Computed values

[r2SCAN shifted to the HSE06 gap] K4P2S6·4H2O [P21/c]: refractive index approximately perpendicular to (001) at a wavelength of 589 nm = 1.87, refractive index along the b axis at 589 nm = 1.94, refractive index n at 7° from [100] (λ = 589 nm) = 1.95